Computed values

[DFT-LDA] Mg2Cd (C2/c, #15), constrained to the Mg2Rh lattice: DOS within ~0.2 eV of E_F = 0.295 states/eV per atom
[GGA-PBEsol] Ti2Cr (Cmcm, #63), ε_biax = -1.5% in the (001) plane: DOS within ~0.2 eV of E_F = 1.304 states/eV per atom, elastic strain energy = 3.585 meV/atom, average in-plane normal stress (+ tensile, − compressive) = -3.105 GPa
[GGA-PBEsol] CaRuIrSi2 (I-4m2, #119): DOS within ~0.2 eV of E_F = 0.493 states/eV per atom, VRH shear modulus G = 81.67 GPa, Hill-averaged Young's modulus = 205.6 GPa, single-crystal elastic constant C11 = 266.7 GPa, single-crystal elastic constant C12 = 108.3 GPa, single-crystal elastic constant C13 = 86.68 GPa
[HSE12] Zn2ScPd2 (C2/m, #12), constrained to the Mg2ScPd2 lattice: DOS within ~0.2 eV of E_F = 0.310 states/eV per atom
[HSE06 hybrid DFT] InAl4P3N2 (R3m, #160): DOS within ~0.2 eV of E_F = 0.036 states/eV per atom
[BEEF-vdW] WMoSiGe3 (Cm, #8), uniaxial strain ∥ [100]: +1%: DOS within ~0.2 eV of E_F = 0.205 states/eV per atom
[LDA (VWN)] V2PdAuS4 (P-3m1, #164): DOS within ~0.2 eV of E_F = 0.438 states/eV per atom
[WC] Mg2Zr2Cd (I4/mmm, #139): DOS within ~0.2 eV of E_F = 0.917 states/eV per atom
[TPSS] C2GeSi2 (R-3m): DOS within ~0.2 eV of E_F = 0.191 states/eV per atom
[HSE12s] Rb3AgTe (P63/m, #176) (remark: doubtful): DOS within ~0.2 eV of E_F = 0.400 states/eV per atom
[HSE06 hybrid DFT] SnSTe (P-3m1, #164): DOS within ~0.2 eV of E_F = 0.191 states/eV per atom
[DFT-LDA] MoP (P-6m2): DOS within ~0.2 eV of E_F = 0.408 states/eV per atom, average band velocity magnitude at E_F = 6.007 10⁵ m/s
[OFR2] BaAuZn2 (R-3m): DOS within ~0.2 eV of E_F = 0.684 states/eV per atom, average band velocity magnitude at E_F = 5.067 10⁵ m/s
[r2SCAN meta-GGA] MgSc2O (R-3m, #166): DOS within ~0.2 eV of E_F = 0.599 states/eV per atom, average band velocity magnitude at E_F = 2.925 10⁵ m/s, isotropically averaged Drude plasma energy = 3.070 eV, in-plane Drude plasma frequency = 3.266 eV, bare c-axis plasma frequency ω_p,c = 2.634 eV, direction-averaged resistivity scaling figure of merit (ρ_0λ) = 17.66 10⁻¹⁶ Ω m²
[r2SCAN-L] Ta4Al (I4/m, #87): DOS within ~0.2 eV of E_F = 0.738 states/eV per atom
[r2SCAN+D3(BJ)] BaIrO2 (Cmcm, #63): DOS within ~0.2 eV of E_F = 0.403 states/eV per atom
[PBEsol+U] BaLaZr2O5 (P4/mmm, #123): DOS within ~0.2 eV of E_F = 0.250 states/eV per atom
[rSCAN] ZrAgZn2 (Fm-3m, #225): DOS within ~0.2 eV of E_F = 0.431 states/eV per atom, average band velocity magnitude at E_F = 5.351 10⁵ m/s
[r2SCAN+SOC] Sr2MgAl (P4mm, #99) (remark: doubtful): DOS within ~0.2 eV of E_F = 0.761 states/eV per atom
[HSE12s] VNi (P21/m, #11), uniaxial strain ∥ [010]: -0.8%: DOS within ~0.2 eV of E_F = 0.828 states/eV per atom, average band velocity magnitude at E_F = 3.711 10⁵ m/s, elastic strain energy = 0.564 meV/atom, longitudinal stress in uniaxial tension (+) or compression (−) = -2.128 GPa
[HSE06 hybrid DFT] A15 tungsten, +1% axial strain along [110] at fixed cross-section: DOS within ~0.2 eV of E_F = 0.261 states/eV per atom, elastic strain energy = 2.441 meV/atom, longitudinal stress in uniaxial tension (+) or compression (−) = 4.916 GPa
[HSEsol] HfAuCuZn (F-43m, #216): DOS within ~0.2 eV of E_F = 0.260 states/eV per atom, average band velocity magnitude at E_F = 6.958 10⁵ m/s
[BLYP] LaAuPd2 (R3m, #160), constrained to the LaAuCu2 lattice: DOS within ~0.2 eV of E_F = 0.576 states/eV per atom, average band velocity magnitude at E_F = 3.774 10⁵ m/s
[BLYP] InZnGa6 (P4/mmm, #123): DOS within ~0.2 eV of E_F = 0.364 states/eV per atom
[GGA-PBEsol] Ti3WAl4 (C2/m, #12): DOS within ~0.2 eV of E_F = 0.729 states/eV per atom, VRH shear modulus G = 64.87 GPa, Hill-averaged Young's modulus = 168.6 GPa, VRH Poisson's ratio = 0.300, longitudinal wave speed c_L in a polycrystal = 6.228 km s⁻¹, transverse elastic wave velocity in the polycrystal = 3.330 km s⁻¹
[HSE06 hybrid DFT] CuNi2AuN (P4/mmm, #123): DOS within ~0.2 eV of E_F = 0.270 states/eV per atom
[SG4] In2HgTe2 (P21/m, #11): DOS within ~0.2 eV of E_F = 0.374 states/eV per atom
[GGA-PBEsol] Ca2PtAuP2 (P-6m2, #187), ε_biax = +3% in the (001) plane: DOS within ~0.2 eV of E_F = 0.258 states/eV per atom, elastic strain energy = 12.59 meV/atom, average in-plane normal stress (+ tensile, − compressive) = 3.439 GPa
[r2SCAN+rVV10] La4IrIn3 (Pmm2, #25): DOS within ~0.2 eV of E_F = 0.896 states/eV per atom
[r2SCAN meta-GGA] Zr3CoNi2Ga3 (P-62m), on the lattice of Zr3CoNi2Al3: DOS within ~0.2 eV of E_F = 0.623 states/eV per atom
[r2SCAN meta-GGA] HfPd3Zn2 (P4/mmm): DOS within ~0.2 eV of E_F = 0.397 states/eV per atom, isotropically averaged Drude plasma energy = 5.508 eV, in-plane Drude plasma frequency = 6.018 eV, bare c-axis plasma frequency ω_p,c = 4.313 eV, direction-averaged resistivity scaling figure of merit (ρ_0λ) = 11.39 10⁻¹⁶ Ω m², ρλ perpendicular to the c-axis = 9.580 10⁻¹⁶ Ω m²
[DFT-LDA] gamma'-molybdenum monocarbide: DOS within ~0.2 eV of E_F = 0.348 states/eV per atom